DFT results

At the HSE06 hybrid DFT level, B2F2O4Zr in No. 42 shows a theoretical minimum vertical gap between the valence and conduction bands of 6.33 eV and a crystal density of 3.23 g/cm³. At the r2SCAN, from the optical spectrum level, Ca2O3Y in No. 12 shows a Drude plasma energy ħω_p of 4.66 eV. According to r2SCAN meta-GGA, ScNi2Pb in Fm-3m has an E_form of -0.29 eV/atom. At the r2SCAN+D4 level, GaITe in No. 156 shows a theoretical energy gap of 1.25 eV. According to a calculation of effective masses (r2SCAN on HSE06's structure, without spin-orbit coupling), CuScTe2 in No. 156 has a hole effective mass in the lightest direction of 0.276 mₑ, a largest principal effective mass of holes of 0.522 mₑ and a VB1–VB2 splitting at the VBM of 0.00 eV. Experiment gives V2O5 (Pmmn) a bulk modulus of 50 GPa. At the r2SCAN, Reuss's bound at 300 K level, B-V2O5 in C2/c shows a BR (300 K, r2SCAN) of 114.5 GPa. According to DD-RSH-CAM with spin-orbit coupling, Cl2InTl in No. 225 has a theoretical difference between the lowest direct and fundamental band gaps (E_dir − Eg) in DD-RSH-CAM of 0.04 eV. At the a learned potential, harmonic, on a structure that the potential relaxed and DFT didn't level, CaCsInSe3 in No. 63 (element: Cs) shows a MLIP-predicted lowest ω_opt(Γ) (< 0 if imaginary) of 26 1/cm, a highest Γ-point phonon frequency without LO-TO splitting (machine-learning potential) of 257 1/cm, a minimum phonon frequency over cell-doubling q-points with a machine-learned interatomic potential (negative values denote imaginary frequencies) of 1 1/cm, an imaginary soft-mode frequency from an ML potential (most negative value, 0 if none) of 0 1/cm, an upper limit of the phonon spectrum predicted by an ML potential of 265 1/cm and a MLIP-predicted mean phonon wavenumber of 125 1/cm. At the derived from a calculation of effective masses (r2SCAN on HSE06+D3's structure, without spin-orbit coupling) level, Br2SeZn2 in No. 36 shows a mean in-plane me* (r²SCAN) of 0.23 mₑ. At the r2SCAN meta-GGA level, CuInGeSe4 in I-4 shows an ε∞ (r2SCAN) of 9.18. According to HSE06+D3, ClHgI in No. 24 has a volume of 34.2 A^3/atom. At the r2SCAN meta-GGA level, CdIn4LuNi in No. 123 shows a resistivity ρ at 300 K of 11.8 micro-ohm cm. According to HSE06 hybrid DFT, FO3Rb2V in No. 8 has a theoretical minimum vertical gap between the valence and conduction bands of 4.79 eV. According to r2SCAN meta-GGA, ZnGeP2S6 in R3 has a crystal density of 2.95 g/cm³, an energy relative to the most stable decomposition products of 49 meV atom⁻¹ and a cohesive energy of the solid of 3.36 eV/atom. At the r2SCAN+rVV10 level, β-AuSe in C2/m shows a crystal density of 9.78 g/cm³, an energy relative to the most stable decomposition products of -55 meV atom⁻¹ and a cohesive energy of the solid of 3.35 eV/atom. According to r2SCAN meta-GGA, AlBCr in No. 63 (no spin) has a crystal density of 4.91 g/cm³, a cohesive energy of the solid of 4.75 eV/atom and an electronic density of states at the Fermi level N(EF) of 0.27 per eV per atom. At the a calculation of effective masses (r2SCAN on HSE06's structure, without spin-orbit coupling) level, potassium peroxide in No. 64 shows a ⟨mh*⟩ of 8.29 mₑ, an electron DOS mass of 2.05 mₑ, a lightest principal electron mass of 0.74 mₑ, an effective electron mass mn* in the direction of largest mass of 1.95 mₑ, a splitting between the lowest and next conduction bands at the conduction band minimum of 1.72 eV and a m*_DOS,h of 9.73 mₑ. At the r2SCAN meta-GGA level, Pt3CuAs8 in R-3 shows an E_form of -0.39 eV/atom. According to PBE0, B2Li2O10Si3 in No. 5 has a theoretical minimum vertical gap between the valence and conduction bands of 8.88 eV and a crystal density of 2.68 g/cm³. According to Boltzmann equation in PET-MAD, on a structure that the potential relaxed and DFT didn't, potassium lanthanum sulfide in No. 166 (temperature: 300) has a coherence (tunnelling) conductivity normalised to total κL at room temperature (BTE, MLIP force constants) of 2 %, a relative contribution of four-phonon processes to the scattering of heat-carrying modes at room temperature, from the Boltzmann transport equation with a machine-learned potential of 9 % and a Λ at κ_cum/κL = 0.5 (MLP-based phonon BTE, 300 K) of 18.8 nm. According to a relaxation time of 10 fs in r2SCAN with spin-orbit coupling, GeI2Y2 in No. 166 (temperature: 600, doping: 20) has an n-type PF_max (600 K, τ = 10 fs) of 44.4 μW/(cm K²) and a p-type power factor maximised over carrier concentration at 600 K for a 10 fs scattering time of 15.8 μW/(cm K²). According to r2SCAN meta-GGA, GeNa2S4Zn in No. 7 has a maximum thickness-extensional electromechanical coupling k_t² of 9.9 %, a largest e33 over all crystal orientations of 0.61 C/m2, a highest e31,f of a substrate-clamped film of 0.87 C/m2, a maximum piezoelectric energy-harvesting FOM (e31,f)²/(ε_0ε_r) of 9.7 GPa and a maximum thickness-shear electromechanical coupling coefficient k² of 19.9 %. According to DFT (PBEsol), CoZr2 in No. 140 has a crystal density of 7.57 g/cm³ and an electronic density of states at the Fermi level N(EF) of 1.33 per eV per atom. Experimentally, ZrNI (FeOCl type, Pmmn) has a density of 5.31 g/cm³ (X-ray density, X-ray powder diffraction). At the rev-vdW-DF2 level, β-zirconium nitride iodide shows a crystal density of 6.12 g/cm³ and an energy relative to the most stable decomposition products of -115 meV atom⁻¹. According to r2SCAN meta-GGA, AlF6LiSn in No. 160 has a theoretical energy gap of 5.17 eV. At the DFT (PBEsol) level, MgPdSn in F-43m shows a volume of 20.6 A^3/atom. According to r2SCAN+rVV10, IMg2Sb in No. 166 has an electron DOS mass of 1.806 mₑ, a lightest principal electron mass of 0.37 mₑ, an effective electron mass mn* in the direction of largest mass of 1.226 mₑ, a splitting between the lowest and next conduction bands at the conduction band minimum of 0.39 eV, a m*_DOS,h of 2.266 mₑ and a hole effective mass in the lightest direction of 0.569 mₑ. According to r2SCAN meta-GGA, As2AuCd4Cs in No. 166 has a crystal density of 6.82 g/cm³, an energy relative to the most stable decomposition products of 8 meV atom⁻¹, a cohesive energy of the solid of 2.12 eV/atom and an electronic density of states at the Fermi level N(EF) of 0.10 per eV per atom. According to r2SCAN meta-GGA, half-Heusler MgPtSb in No. 216 has a ρph(300 K) along the best-conducting direction (r2SCAN) of 11.71 micro-ohm cm, a resistivity anisotropy ρ_max/ρ_min (r2SCAN) of 1, a phonon contribution to the resistivity at 77 K (Ziman formula, r2SCAN meta-GGA) of 2.15 micro-ohm cm, a temperature coefficient of resistivity (TCR) due to electron-phonon scattering at room temperature, calculated with r2SCAN of 0.35 % per K, a τ_Drude (300 K, r2SCAN) of 10.6 fs and a ħω_p (r²SCAN) of 6.28 eV. At the r2SCAN meta-GGA level, HSeTl in No. 129 shows a volume of 24.6 A^3/atom. According to r2SCAN meta-GGA, SnP2Se6 in Fdd2 has an ε∞ (r2SCAN) of 6.39. At the phonons alone in r2SCAN, at 300 K level, Cd3Sc in No. 194 shows a mean free path of conduction electrons at room temperature with the r2SCAN meta-GGA of 8.5 nm.